Relaxed structures from a DFT study of these cases:
- an O vacancy with added F near the interface of Al2O3 on Ga-terminated GaAs(001)
- an O vacancy near the interface of Al2O3 on Ga-terminated GaAs(001)

They can include metastable forms and reference structures, such as a clean host or a free molecule. Learned potentials proposed many of the starting structures, and made any amorphous part.

A periodic cell (Al56As48Ga56H2O94), relaxed in HSE06:
256
Lattice="11.3358 0 0 0 11.3358 0 -0.0466 0.1965 31.2178" pbc="T T T"
O 1.791 4.127 0.187
Ga 8.674 8.682 0.178
Ga 2.592 8.797 0.233
Ga 8.151 2.747 0.276
Ga 5.776 5.53 0.317
Ga 0.153 11.248 0.304
Ga 5.257 0.467 0.473
Ga 2.88 2.927 0.945
As 9.815 4.299 1.391
As 1.26 7.153 1.468
As 7.062 7.283 1.483
As 4.101 10.068 1.703
As 9.906 10.077 1.728
As 1.349 1.365 1.891
As 6.951 1.464 1.875
As 4.37 4.465 1.953
Ga 8.479 5.779 2.914
Ga 11.246 3.002 2.989
Ga 2.712 5.881 3.038
Ga 5.632 8.647 3.002
Ga 11.323 8.569 3.042
Ga 8.476 0.083 3.188
Ga 2.806 0.059 3.285
Ga 5.724 3.007 3.323
As 1.355 4.395 4.445
As 9.876 7.176 4.434
As 9.873 1.611 4.497
As 4.189 7.275 4.455
As 7.028 10.008 4.521
As 4.229 1.56 4.598
As 7.161 4.482 4.557
As 1.345 9.974 4.57
Ga 11.305 0.168 5.905
Ga 2.789 3.018 5.928
Ga 11.315 5.822 5.894
Ga 5.638 5.874 5.889
Ga 8.492 8.61 5.9
Ga 5.673 0.153 5.969
Ga 8.524 3.027 5.967
Ga 2.827 8.649 5.967
As 1.394 1.581 7.334
As 4.243 4.442 7.312
As 1.4 7.233 7.346
As 7.06 7.255 7.342
As 9.896 10.08 7.31
As 7.09 1.608 7.35
As 9.934 4.438 7.364
As 4.235 10.096 7.358
Ga 8.525 0.194 8.744
Ga 2.837 0.196 8.772
Ga 0.013 3.019 8.759
Ga 5.673 3.048 8.757
Ga 2.854 5.855 8.757
Ga 8.506 5.863 8.761
Ga 0.004 8.701 8.752
Ga 5.67 8.705 8.757
As 1.43 4.445 10.148
As 7.099 10.132 10.142
As 4.262 1.631 10.17
As 9.942 1.609 10.173
As 7.101 4.466 10.19
As 4.259 7.302 10.168
As 9.917 7.297 10.172
As 1.428 10.113 10.191
Ga 0.04 0.23 11.612
Ga 5.718 0.225 11.567
Ga 2.84 3.056 11.575
Ga 8.553 3.056 11.589
Ga 0.054 5.899 11.56
Ga 5.719 5.949 11.595
Ga 2.845 8.691 11.626
Ga 8.499 8.738 11.579
As 4.222 4.561 12.914
As 7.137 1.645 12.99
As 1.458 1.655 13.032
As 10.006 4.487 12.984
As 4.323 10.129 12.969
As 9.942 10.127 12.985
As 1.424 7.271 13.051
As 7.11 7.382 13.058
Ga 5.649 3.15 14.231
Ga 2.938 0.207 14.371
Ga 8.573 0.216 14.407
Ga 8.649 5.976 14.364
Ga 11.313 8.709 14.437
Ga 0.129 3.172 14.468
Ga 2.887 5.884 14.505
Ga 5.653 8.782 14.54
As 7.067 4.609 15.563
As 4.315 1.751 15.67
As 1.52 10.073 15.739
As 10.01 1.693 15.801
As 4.148 7.414 15.949
As 7.173 10.234 15.906
As 1.546 4.466 16.022
As 10.03 7.258 15.983
Ga 8.325 3.076 16.868
Ga 0.372 0.425 16.993
Ga 5.911 0.639 17.084
Ga 5.842 6.095 17.064
Ga 8.405 8.579 17.247
Ga 2.916 2.82 17.386
Ga 0.555 6.273 17.477
Ga 2.257 8.375 17.496
O 6.892 7.6 17.719
O 7.157 1.882 17.796
O 1.802 1.303 17.956
O 4.763 0.304 18.448
H 5.631 5.413 18.439
O 8.747 3.823 18.471
O 3.721 3.709 18.716
O 0.194 10.782 18.676
O 0.028 5.193 18.954
O 9.023 8.998 18.972
O 2.683 9.756 18.958
Al 1.857 11.338 19.193
O 4.474 7.683 19.278
Al 6.253 7.784 19.343
Al 7.595 2.444 19.441
Al 10.517 9.7 19.594
Al 10.054 3.937 19.658
Al 4.181 9.464 19.911
Al 5.147 0.874 20.004
O 6.065 9.438 20.025
O 9.218 2.172 20.132
O 6.472 3.673 20.147
O 6.879 0.76 20.273
Al 4.463 3.9 20.293
Al 1.242 4.861 20.309
O 7.49 6.865 20.276
O 0.304 3.231 20.354
O 1.963 6.65 20.356
O 10.844 8.15 20.406
Al 8.996 7.771 20.728
O 1.786 0.804 20.843
Al 7.208 5.163 20.837
Al 3.685 6.877 20.753
O 4.39 2.183 20.942
O 9.05 4.826 20.906
O 4.15 11.031 20.911
O 5.004 5.641 20.998
O 10.33 10.739 21.023
O 2.766 4.316 21.123
Al 7.038 10.482 21.101
Al 9.665 1.009 21.253
Al 0.589 7.141 21.386
O 3.825 8.542 21.443
O 8.27 9.191 21.535
Al 0.884 2.16 21.572
O 0.214 5.413 21.693
Al 3.317 1.061 21.816
O 8.464 0.285 22.3
O 9.656 7.083 22.323
O 10.741 1.679 22.503
Al 9.893 5.245 22.453
Al 9.405 10.078 22.51
O 6.909 5.144 22.606
Al 4.9 9.19 22.667
O 6.178 10.465 22.713
O 2.103 2.53 22.811
Al 2.889 4.444 22.905
O 3.374 6.378 22.86
Al 5.289 5.976 23.012
O 0.97 7.718 23.031
O 6.01 7.803 23.004
O 6.573 1.982 23.318
O 8.995 3.688 23.344
O 3.87 0.579 23.443
O 4.573 4.224 23.423
Al 7.206 3.668 23.525
O 10.625 9.589 23.647
Al 7.442 0.304 23.746
Al 2.582 7.668 23.807
Al 9.81 2.266 23.946
Al 10.646 7.462 23.891
O 3.611 9.206 23.904
O 10.629 5.676 24.09
Al 7.202 8.494 24.131
Al 5.188 1.431 24.249
O 8.234 9.978 24.21
O 1.412 0.586 24.36
O 2.014 4.305 24.502
Al 1.507 2.469 24.595
Al 2.953 10.774 24.603
Al 0.316 10.611 24.686
O 8.689 1.227 24.828
O 8.702 7.655 24.786
O 11.102 2.921 24.927
O 5.225 6.177 24.864
O 6.357 0.335 25.216
O 6.701 4.065 25.155
Al 4.9 4.362 25.211
O 1.653 9.68 25.287
O 4.53 2.546 25.395
Al 10.766 4.622 25.44
O 2.212 7.039 25.487
Al 9.471 9.262 25.484
O 6.122 8.824 25.586
O 10.962 8.024 25.652
O 10.432 10.732 25.918
Al 2.18 5.297 26.001
O 3.961 11.335 25.976
Al 5.729 7.164 26.21
Al 1.271 8.313 26.324
Al 7.743 1.062 26.438
O 1.971 2.233 26.388
O 9.301 5.013 26.369
Al 5.612 10.383 26.383
O 3.758 4.767 26.546
Al 3.653 1.685 26.605
Al 8.85 6.99 26.553
Al 7.484 4.452 26.699
O 0.568 5.054 26.729
O 7.215 6.37 26.756
O 7.872 2.688 27.041
O 8.798 8.83 27.081
O 4.553 7.131 27.51
Al 10.455 11.013 27.642
O 6.634 11.391 27.601
Al 0.806 2.216 27.784
O 6.004 4.401 27.846
O 2.047 8.854 27.846
O 4.789 9.729 27.846
O 8.998 0.621 27.863
O 0.643 0.466 28.028
O 10.608 3.061 28.008
O 9.815 6.816 28.037
Al 10.298 5.071 28.13
O 4.327 1.625 28.204
Al 4.476 5.434 28.196
Al 3.731 8.41 28.417
Al 8.946 2.578 28.453
O 10.964 9.598 28.521
Al 4.79 11.237 28.743
O 8.578 4.417 28.79
Al 9.59 8.474 28.775
O 2.938 5.337 28.944
Al 1.396 10.267 28.916
O 1.821 2.768 29.114
Al 7.643 11.399 29.235
Al 6.899 4.796 29.309
O 2.993 11.235 29.252
Al 3.111 1.66 29.519
O 0.048 5.286 29.567
Al 1.674 4.535 29.726
O 5.615 5.971 29.708
O 8.39 9.79 29.713
O 8.228 1.8 29.911
O 3.569 8.417 30.105
O 5.963 11.399 30.064
H 10.796 0.943 30.372
O 9.769 7.691 30.481
O 1.178 10.108 30.7
O 3.925 1.95 31.027
O 6.894 4.24 30.963
Ga 10.857 6.229 31.135

A periodic cell (Al56As48Ga56H2O94), relaxed in HSE06:
256
Lattice="11.3358 0 0 0 11.3358 0 -0.0466 0.1965 31.2178" pbc="T T T"
Ga 8.713 8.683 0.131
O 1.843 4.14 0.204
Ga 2.652 8.813 0.231
Ga 8.207 2.759 0.277
Ga 5.838 5.518 0.316
Ga 0.188 11.24 0.3
Ga 5.317 0.472 0.502
Ga 2.909 2.926 0.971
As 9.851 4.317 1.386
As 1.296 7.169 1.466
As 7.096 7.288 1.474
As 4.133 10.077 1.72
As 9.921 10.067 1.715
As 1.361 1.363 1.892
As 6.995 1.487 1.888
As 4.408 4.468 1.956
Ga 8.488 5.771 2.915
Ga 11.247 2.99 2.989
Ga 2.721 5.866 3.033
Ga 5.642 8.628 3.003
Ga 11.324 8.555 3.043
Ga 8.483 0.06 3.187
Ga 2.803 0.049 3.295
Ga 5.728 2.997 3.343
As 1.346 4.381 4.443
As 9.867 7.162 4.445
As 9.863 1.595 4.496
As 4.181 7.261 4.455
As 7.018 9.993 4.525
As 4.215 1.549 4.613
As 7.156 4.477 4.572
As 1.331 9.964 4.577
Ga 11.266 0.142 5.913
Ga 2.748 2.991 5.94
Ga 5.603 5.848 5.898
Ga 11.283 5.781 5.902
Ga 8.457 8.579 5.912
Ga 5.638 0.116 5.979
Ga 8.493 2.989 5.973
Ga 2.798 8.616 5.968
As 1.336 1.556 7.349
As 4.187 4.423 7.322
As 1.358 7.199 7.343
As 9.844 10.057 7.319
As 7.044 1.574 7.358
As 9.888 4.395 7.38
As 7.007 7.229 7.361
As 4.191 10.057 7.374
Ga 5.595 2.999 8.748
Ga 11.277 8.651 8.737
Ga 2.756 0.141 8.771
Ga 8.447 0.142 8.769
Ga 11.27 2.964 8.799
Ga 2.781 5.818 8.778
Ga 8.428 5.802 8.768
Ga 5.604 8.658 8.796
As 9.841 7.252 10.148
As 9.843 1.546 10.218
As 4.174 1.58 10.153
As 1.346 4.41 10.174
As 6.993 4.412 10.196
As 4.163 7.265 10.211
As 1.341 10.052 10.192
As 7.021 10.089 10.192
Ga 11.254 0.107 11.634
Ga 5.582 0.177 11.586
Ga 2.74 2.974 11.567
Ga 8.403 2.982 11.614
Ga 5.596 5.869 11.622
Ga 11.272 5.862 11.565
Ga 8.428 8.648 11.589
Ga 2.739 8.663 11.674
As 4.1 4.453 12.947
As 1.351 1.548 12.993
As 6.965 1.58 13.041
As 9.836 4.468 12.951
As 4.189 10.123 13.035
As 1.281 7.24 13.082
As 7.007 7.307 13.052
As 9.85 9.983 13.06
Ga 11.247 3.02 14.298
Ga 5.513 3.103 14.353
Ga 8.477 5.897 14.415
Ga 8.391 11.407 14.382
Ga 2.747 0.152 14.48
Ga 2.758 5.846 14.462
Ga 5.551 8.707 14.512
Ga 11.266 8.649 14.619
As 9.781 1.606 15.645
As 6.939 4.555 15.705
As 4.12 1.759 15.818
As 1.251 4.356 15.846
As 4.04 7.352 15.859
As 1.472 10.001 15.956
As 7.033 10.119 15.982
As 9.793 7.119 16.124
Ga 0.129 0.408 16.877
Ga 8.216 2.946 16.929
Ga 5.71 0.515 17.121
Ga 5.622 6.083 17.125
Ga 2.495 2.877 17.342
Ga 10.872 5.175 17.388
Ga 2.014 7.791 17.49
Ga 8.175 8.458 17.464
O 1.387 1.494 17.928
O 6.93 1.896 17.94
O 9.4 3.944 17.995
O 6.61 7.506 18.059
H 5.038 5.117 18.221
O 4.572 11.298 18.433
O 10.732 11.312 18.525
O 2.926 3.811 18.949
O 3.225 8.307 19.011
O 0.145 4.649 19.12
O 9.057 8.944 19.058
Al 0.86 0.763 19.472
Al 10.775 9.859 19.525
Al 10.022 3.567 19.628
Al 7.074 2.127 19.687
O 1.336 10.325 19.661
Al 6.239 7.603 19.801
Al 4.895 0.409 20.013
O 8.72 2.215 20.133
Al 4.361 3.712 20.119
O 6.294 3.758 20.116
Al 1.641 4.667 20.137
Al 2.877 9.671 20.09
O 11.082 2.141 20.187
O 6.617 0.496 20.331
O 5.013 6.47 20.349
O 7.746 6.773 20.344
O 10.983 8.295 20.325
Al 3.41 7.121 20.368
O 1.77 6.423 20.48
Al 9.19 7.836 20.595
O 5.952 9.19 20.575
O 4.388 2 20.68
Al 7.425 5.085 20.833
O 9.158 4.599 20.86
O 1.784 1.237 20.968
O 10.397 10.849 20.995
Al 9.745 1.171 21.11
O 3.86 10.851 21.115
O 3.17 4.407 21.239
Al 7.162 10.36 21.248
Al 0.53 7.277 21.401
O 3.278 8.498 21.456
O 0.437 4.218 21.664
O 8.456 9.087 21.68
Al 0.753 2.448 21.781
Al 3.25 1.29 21.924
O 10.189 6.767 21.982
O 8.455 0.285 22.173
Al 4.8 9.267 22.203
Al 10.173 4.944 22.366
O 6.84 5.179 22.494
Al 9.574 10.196 22.468
O 10.675 1.694 22.627
O 2.263 2.658 22.905
O 5.901 7.868 22.941
O 6.277 10.37 22.851
Al 3.084 4.507 23.034
O 3.537 6.352 23.004
O 1.055 7.663 23.037
Al 5.366 6.137 23.223
O 6.69 2.064 23.3
O 4.042 0.753 23.431
O 9.052 3.749 23.356
Al 7.25 3.773 23.525
O 4.756 4.261 23.579
O 10.781 9.709 23.609
Al 2.73 7.772 23.704
O 3.716 9.345 23.713
Al 7.596 0.418 23.753
Al 6.958 8.947 23.893
Al 9.873 2.35 24.043
O 10.877 5.561 23.979
Al 10.79 7.346 23.955
O 8.353 10.073 24.205
O 1.582 0.669 24.321
Al 5.328 1.556 24.301
Al 3.126 10.853 24.529
O 2.13 4.373 24.588
O 9.053 7.661 24.637
Al 1.653 2.534 24.659
Al 0.48 10.696 24.654
O 8.781 1.288 24.863
O 11.231 2.946 24.975
O 5.42 6.246 24.997
O 6.485 0.427 25.218
O 6.894 4.16 25.176
O 1.828 9.767 25.246
Al 9.623 9.312 25.348
Al 5.096 4.432 25.369
Al 10.985 4.657 25.447
O 2.413 7.143 25.448
O 4.737 2.619 25.531
O 11.182 8.038 25.637
O 6.206 8.954 25.56
O 10.587 10.783 25.878
Al 2.337 5.428 26.017
O 4.089 11.404 25.952
O 9.5 5.072 26.325
Al 5.956 7.296 26.266
Al 1.464 8.399 26.28
O 2.104 2.264 26.425
Al 5.707 10.488 26.392
Al 7.843 1.125 26.465
Al 9.08 7.078 26.452
Al 3.781 1.722 26.649
O 3.871 4.859 26.611
Al 7.693 4.556 26.716
O 7.447 6.481 26.744
O 0.728 5.153 26.756
O 8.001 2.758 27.045
O 8.966 8.894 26.977
O 4.734 7.228 27.541
Al 10.557 11.04 27.6
O 6.734 11.47 27.616
Al 0.917 2.255 27.805
O 6.141 4.527 27.792
O 2.172 8.925 27.836
O 9.112 0.666 27.851
O 4.896 9.81 27.854
O 0.735 0.511 28.035
O 10.732 3.125 28.007
O 9.979 6.887 27.987
Al 10.454 5.152 28.099
Al 4.595 5.534 28.222
O 4.43 1.66 28.255
Al 3.848 8.483 28.423
Al 9.071 2.635 28.452
O 11.063 9.649 28.519
O 8.687 4.5 28.738
Al 9.696 8.517 28.723
Al 4.878 11.281 28.792
Al 1.48 10.308 28.917
O 3.074 5.412 29.014
O 1.928 2.823 29.128
Al 7.743 11.445 29.231
Al 7.014 4.86 29.288
O 3.075 11.273 29.277
Al 3.192 1.695 29.55
O 0.156 5.339 29.569
Al 1.788 4.593 29.745
O 5.729 6.019 29.715
O 8.464 9.811 29.668
O 8.331 1.847 29.9
O 3.662 8.471 30.11
O 6.064 11.429 30.095
H 10.831 0.927 30.364
O 9.819 7.705 30.443
O 1.246 10.127 30.7
O 6.965 4.247 30.924
O 3.984 1.96 31.069
Ga 10.912 6.258 31.123

A periodic cell (Al56As48Ga56H2O94, charge -1, net moment 1 μB), relaxed in HSE06:
256
Lattice="11.3358 0 0 0 11.3358 0 -0.0466 0.1965 31.2178" pbc="T T T"
O 1.731 4.081 0.245
Ga 8.665 8.703 0.153
Ga 2.562 8.827 0.221
Ga 8.164 2.747 0.251
Ga 5.804 5.498 0.328
Ga 0.129 11.256 0.318
Ga 5.263 0.471 0.479
Ga 2.862 2.902 0.977
As 9.82 4.286 1.376
As 1.263 7.146 1.464
As 7.078 7.259 1.483
As 4.108 10.044 1.693
As 9.9 10.046 1.74
As 1.346 1.323 1.916
As 6.971 1.45 1.864
As 4.377 4.432 1.955
Ga 8.47 5.726 2.916
Ga 11.225 2.955 2.988
Ga 2.697 5.832 3.033
Ga 5.617 8.591 2.997
Ga 11.303 8.518 3.052
Ga 8.454 0.03 3.194
Ga 5.709 2.949 3.33
Ga 2.796 11.33 3.295
As 1.342 4.327 4.442
As 9.864 7.1 4.441
As 9.861 1.541 4.499
As 4.178 7.204 4.452
As 7.011 9.934 4.525
As 4.218 1.484 4.609
As 7.152 4.412 4.561
As 1.337 9.9 4.577
Ga 11.275 0.073 5.91
Ga 2.752 2.92 5.938
Ga 11.284 5.721 5.904
Ga 5.606 5.776 5.892
Ga 8.458 8.507 5.91
Ga 5.639 0.048 5.984
Ga 8.491 2.926 5.973
Ga 2.802 8.548 5.971
As 1.36 1.465 7.348
As 4.214 4.332 7.314
As 1.377 7.118 7.341
As 9.875 9.961 7.308
As 7.066 1.489 7.354
As 9.903 4.318 7.373
As 7.028 7.135 7.355
As 4.211 9.966 7.374
Ga 8.485 11.382 8.747
Ga 5.62 2.9 8.758
Ga 11.291 2.878 8.786
Ga 2.809 5.726 8.764
Ga 8.447 5.704 8.781
Ga 5.631 8.557 8.794
Ga 11.305 8.559 8.756
Ga 2.784 11.374 8.784
As 1.399 4.296 10.144
As 4.231 1.448 10.159
As 9.88 1.442 10.191
As 7.036 4.287 10.21
As 4.204 7.149 10.201
As 9.879 7.136 10.155
As 1.382 9.946 10.214
As 7.081 9.974 10.159
Ga 2.788 2.854 11.548
Ga 8.439 2.824 11.633
Ga -0.014 5.721 11.553
Ga 5.627 5.743 11.625
Ga 8.481 8.554 11.591
Ga 5.674 11.373 11.586
Ga 11.306 11.38 11.635
Ga 2.794 8.528 11.688
As 9.95 4.24 12.923
As 4.167 4.281 12.936
As 1.411 1.468 13.005
As 7.06 7.183 13.021
As 9.897 9.933 13.035
As 4.289 9.983 13.023
As 7.034 1.401 13.096
As 1.352 7.07 13.06
Ga 8.578 5.71 14.263
Ga 2.913 0.126 14.414
Ga 5.522 2.89 14.387
Ga 0.041 2.921 14.451
Ga 2.664 5.482 14.46
Ga -0.004 8.565 14.5
Ga 5.644 8.578 14.539
Ga 8.462 11.249 14.52
As 7.083 4.342 15.561
As 4.183 6.952 15.681
As 9.952 1.391 15.797
As 9.869 7.056 15.835
As 1.672 9.884 15.756
As 4.109 1.654 15.967
As 1.133 4.388 16.026
As 7.074 9.921 16.117
Ga 8.301 2.791 16.891
Ga 0.342 0.119 16.99
Ga 5.71 5.676 17.048
Ga 5.78 0.396 17.208
Ga 8.18 7.929 17.354
Ga 2.954 8.131 17.403
Ga 2.299 2.835 17.531
O 7.003 1.748 17.891
H 5.012 4.635 18.008
O 6.625 7.068 17.97
Ga 11.013 6.789 18.051
O 1.332 1.288 18.182
O 8.709 3.648 18.457
O 0.004 10.406 18.483
O 4.403 8.465 18.61
O 4.742 11.238 18.691
O 9.312 7.599 18.854
O 2.772 3.935 19.006
O 11.174 5.183 19.012
Al 0.89 8.921 18.982
Al 7.532 2.454 19.496
Al 5.793 7.62 19.545
O 2.215 10.057 19.549
Al 1.084 0.149 19.618
Al 9.982 3.925 19.703
Al 3.984 9.77 19.768
Al 5.211 0.794 20.094
O 6.375 3.798 20.076
Al 4.339 4.081 20.054
Al 1.335 4.787 20.09
O 4.859 6.036 20.167
O 6.916 0.76 20.319
O 0.293 3.205 20.342
O 1.847 6.643 20.289
O 9.076 2.376 20.398
O 7.245 6.939 20.497
O 6.078 9.335 20.468
Al 8.842 7.649 20.553
O 0.099 8.631 20.61
O 4.348 2.249 20.667
Al 7.181 5.214 20.829
O 10.881 11.359 20.778
O 8.999 4.974 20.887
Al 3.444 6.678 21.044
O 8.766 9.374 21.005
O 1.833 1.02 21.051
O 3.871 8.419 21.121
Al 7.35 10.501 21.186
O 4.276 11.036 21.185
O 3.055 4.692 21.291
Al 9.713 1.169 21.387
Al 0.539 7.085 21.446
Al 10.43 9.808 21.497
Al 0.867 2.326 21.713
O 0.31 5.297 21.704
Al 3.401 1.202 21.793
O 9.91 7.177 22.029
O 8.557 0.238 22.231
Al 5.035 9.282 22.209
Al 9.974 5.298 22.405
O 6.698 5.209 22.543
O 10.742 1.899 22.649
O 6.483 10.33 22.849
O 2.104 2.84 22.879
O 3.521 6.587 22.924
Al 2.923 4.544 23.056
O 1.04 7.69 23.051
O 6.014 7.889 23.062
O 6.656 2.137 23.268
O 8.998 3.898 23.336
Al 5.357 6.208 23.349
O 10.731 9.712 23.276
O 3.96 0.905 23.448
Al 7.211 3.818 23.519
O 3.708 9.442 23.565
Al 7.64 0.363 23.749
O 4.569 4.411 23.654
Al 10.636 7.674 23.814
Al 2.633 7.964 23.799
Al 9.815 2.503 24.025
O 10.592 5.877 24.037
Al 7.113 8.897 24.092
O 1.468 0.715 24.277
Al 5.313 1.655 24.274
Al 0.354 10.689 24.431
Al 3.058 10.929 24.425
Al 1.506 2.613 24.628
O 1.969 4.515 24.596
O 8.218 10.225 24.603
O 8.755 7.849 24.681
O 8.736 1.421 24.836
O 11.13 3.122 24.988
O 1.745 9.71 24.976
O 5.282 6.306 25.101
O 6.394 0.526 25.205
O 6.792 4.231 25.166
Al 4.981 4.48 25.424
Al 10.879 4.853 25.395
O 4.66 2.67 25.529
O 2.322 7.231 25.49
Al 9.462 9.408 25.506
O 11.001 8.209 25.566
O 6.094 8.979 25.631
O 10.604 10.797 25.809
O 3.963 11.413 25.916
Al 2.23 5.514 26.042
Al 1.314 8.51 26.215
O 9.387 5.154 26.33
Al 5.848 7.357 26.35
Al 7.773 1.169 26.407
O 2.008 2.324 26.378
Al 5.627 10.552 26.357
Al 8.957 7.119 26.494
Al 3.68 1.739 26.593
Al 7.597 4.593 26.711
O 3.734 4.897 26.664
O 0.606 5.281 26.759
O 7.335 6.527 26.817
O 7.91 2.798 27.035
O 8.869 8.929 27.101
Al 10.527 11.101 27.539
O 6.666 0.176 27.602
O 4.61 7.26 27.598
O 2.072 9.055 27.736
O 9.061 0.694 27.786
Al 0.847 2.314 27.775
O 6.037 4.552 27.793
O 4.809 9.867 27.833
O 0.682 0.573 28.019
O 10.665 3.178 27.993
O 9.937 6.936 27.991
Al 10.402 5.197 28.084
O 4.333 1.691 28.206
Al 4.5 5.564 28.271
Al 9.003 2.675 28.417
Al 3.726 8.569 28.372
O 10.999 9.719 28.502
O 8.614 4.531 28.732
Al 9.652 8.564 28.758
Al 4.825 11.337 28.759
Al 1.411 10.374 28.91
O 1.852 2.849 29.116
O 3.033 5.39 29.133
Al 7.689 11.467 29.199
Al 6.942 4.871 29.28
O 3.012 11.308 29.28
Al 3.127 1.729 29.526
O 0.095 5.356 29.577
O 5.682 6.041 29.737
O 8.417 9.855 29.71
Al 1.707 4.585 29.793
O 8.288 1.858 29.863
O 3.489 8.496 30.045
O 6.005 11.463 30.068
H 10.764 0.971 30.408
O 9.784 7.736 30.46
O 1.169 10.153 30.693
O 6.907 4.228 30.91
O 3.935 1.97 31.045
Ga 10.853 6.267 31.132
